DFT results

According to optB86b-vdW on r2SCAN geometries, vacancy-mediated gold diffusion in VN (vanadium nitride) in P6̄m2, hexagonal (N sublattice, paired with V_N, rich limits at the elemental references or the onset of spontaneous vacancy formation, other compounds not considered) (remark: the same calculation in r2SCAN missed its lab check; an upper bound; diffusion in real samples may be far faster) has an E_a for diffusion, equilibrium c_v, V-rich of 3.62 eV and an E_a for diffusion, equilibrium c_v, N-rich of 6.35 eV.
At the PBEsol on r2SCAN geometries level, migration of the scandium vacancy in ScAl in Pm3̄m, cubic (self-diffusion, rich conditions limited only by precipitation of the pure elements or spontaneous vacancies, not by secondary compounds) (remark: the same calculation in r2SCAN missed its lab check; the whole cell distorts, so it may depend on the cell's size; an upper bound; diffusion in real samples may be far faster) shows an E_a for diffusion, equilibrium c_v, Sc-rich of 2.84 eV and an E_a for diffusion, equilibrium c_v, Al-rich of 1.91 eV.
At the PBEsol on r2SCAN geometries level, vacancy-mediated hafnium diffusion in Ti₂CN in I4₁/amd, tetragonal (alloy with ordered site occupancy, diffusing atom at a Ti lattice site, forming a pair with a missing Ti atom) (remark: the same calculation in r2SCAN missed its lab check; diffusion in real samples may be far faster) shows a Q with thermal equilibrium vacancies (relative to bulk Ti) of 10.67 eV.
According to optB86b-vdW on r2SCAN geometries, In migration by the vacancy mechanism in TiAlN2 in I41/amd (an ordered alloy, on N's site, paired with a vacancy of N) (remark: the same calculation in r2SCAN missed its lab check; an upper bound; diffusion in real samples may be far faster) has an E_a for diffusion, equilibrium c_v, vs. N₂ of 5.91 eV.
According to RPBE on r2SCAN geometries, vacancy-mediated iridium diffusion in Ti₂AlN in P6₃/mmc, hexagonal (on the Al sublattice, in a pair with one Al vacancy) (remark: the same calculation in r2SCAN missed its lab check; diffusion in real samples may be far faster) has a Q with thermal equilibrium vacancies (relative to bulk Al) of 3.73 eV.
According to optB86b-vdW on r2SCAN geometries, Li migration by the vacancy mechanism in Ta2AlC in P63/mmc (on Al's site, paired with a vacancy of Al) (remark: the same calculation in r2SCAN missed its lab check; diffusion in real samples may be far faster) has a Q with thermal equilibrium vacancies (relative to bulk Al) of 3.87 eV.
According to RPBE on r2SCAN geometries, vacancy-mediated gallium diffusion in ZrB₂ (zirconium diboride) in P6/mmm, hexagonal (Zr sublattice, paired with V_Zr, rich limits at the elemental references or the onset of spontaneous vacancy formation, other compounds not considered) (remark: the same calculation in r2SCAN missed its lab check; may not be converged with the cell's size; diffusion in real samples may be far faster) has an E_a for diffusion, equilibrium c_v, Zr-rich of 9.20 eV and an E_a for diffusion, equilibrium c_v, B-rich of 6.22 eV.
At the PBEsol on r2SCAN geometries level, Ga migration by the vacancy mechanism in Ti2AlC in P63/mmc (on Al's site, paired with a vacancy of Al) (remark: the same calculation in r2SCAN missed its lab check; diffusion in real samples may be far faster) shows a Q with thermal equilibrium vacancies (relative to bulk Al) of 3.82 eV.
According to RPBE on r2SCAN geometries, vacancy-mediated chromium diffusion in RhAl (rhodium aluminide) in Pm3̄m, cubic (Rh sublattice, paired with V_Rh, rich limits at the elemental references or the onset of spontaneous vacancy formation, other compounds not considered) (remark: the same calculation in r2SCAN missed its lab check; an upper bound; diffusion in real samples may be far faster) has an E_a for diffusion, equilibrium c_v, Rh-rich of 4.73 eV and an E_a for diffusion, equilibrium c_v, Al-rich of 3.15 eV.
At the RPBE on r2SCAN geometries level, V migration by the vacancy mechanism in OsAl in Pm-3m (on Al's site, paired with a vacancy of Al, rich limits set by the pure elements or spontaneous vacancies, ignoring other compounds) (remark: the same calculation in r2SCAN missed its lab check; a lower, disordered structure isn't counted; diffusion in real samples may be far faster) shows an E_a for diffusion, equilibrium c_v, Os-rich of 6.40 eV and an E_a for diffusion, equilibrium c_v, Al-rich of 7.13 eV.
At the RPBE on r2SCAN geometries level, vacancy-mediated lithium diffusion in TaN (tantalum nitride) in P6̄2m, hexagonal (Ta sublattice, paired with V_Ta, rich limits at the elemental references or the onset of spontaneous vacancy formation, other compounds not considered) (remark: the same calculation in r2SCAN missed its lab check; may not be converged with the cell's size; a structure wasn't relaxed in its final electronic state; diffusion in real samples may be far faster) shows an E_a for diffusion, equilibrium c_v, Ta-rich of 6.47 eV and an E_a for diffusion, equilibrium c_v, N-rich of 4.51 eV.
At the DFT (r2SCAN) level, vacancy-mediated osmium diffusion in HfB₂ (hafnium diboride) in P6/mmm, hexagonal (Hf sublattice, paired with V_Hf, rich limits at the elemental references or the onset of spontaneous vacancy formation, other compounds not considered) (remark: this method missed its lab check; may not be converged with the cell's size; an upper bound; diffusion in real samples may be far faster) shows an E_a for diffusion, equilibrium c_v, Hf-rich of 9.36 eV and an E_a for diffusion, equilibrium c_v, B-rich of 6.15 eV.
According to optB86b-vdW on r2SCAN geometries, vacancy-mediated osmium diffusion in MoN (molybdenum mononitride) in Pnma, orthorhombic (on the Mo site, paired with a V_Mo, axes b < c < a, rich limits from the pure elements or spontaneous vacancy formation, competing phases ignored) (remark: the same calculation in r2SCAN missed its lab check; the perfect host can distort, which makes this less sure; diffusion in real samples may be far faster) has an E_a for diffusion, equilibrium c_v, Mo-rich of 3.86 eV and an E_a for diffusion, equilibrium c_v, N-rich of 2.78 eV.
At the optB86b-vdW on r2SCAN geometries level, Be migration by the vacancy mechanism in AuAl2 in Fm-3m (on Al's site, paired with a vacancy of Al, rich limits set by the pure elements or spontaneous vacancies, ignoring other compounds) (remark: the same calculation in r2SCAN missed its lab check; diffusion in real samples may be far faster) shows an E_a for diffusion, equilibrium c_v, Au-rich of 2.21 eV and an E_a for diffusion, equilibrium c_v, Al-rich of 2.87 eV.
At the RPBE on r2SCAN geometries level, vacancy-mediated rhodium diffusion in Ta₂C (tantalum hemicarbide) in P3̄m1, trigonal (Ta sublattice, paired with V_Ta, rich limits at the elemental references or the onset of spontaneous vacancy formation, other compounds not considered) (remark: the same calculation in r2SCAN missed its lab check; diffusion in real samples may be far faster) shows an E_a for diffusion, equilibrium c_v, Ta-rich of 7.70 eV and an E_a for diffusion, equilibrium c_v, C-rich of 6.70 eV.
According to PBEsol on r2SCAN geometries, vacancy-mediated manganese diffusion in HfC (hafnium carbide) in Fm3̄m, cubic (C sublattice, paired with V_C, rich limits at the elemental references or the onset of spontaneous vacancy formation, other compounds not considered) (remark: the same calculation in r2SCAN missed its lab check; diffusion in real samples may be far faster) has an E_a for diffusion, equilibrium c_v, Hf-rich of 2.09 eV and an E_a for diffusion, equilibrium c_v, C-rich of 3.30 eV.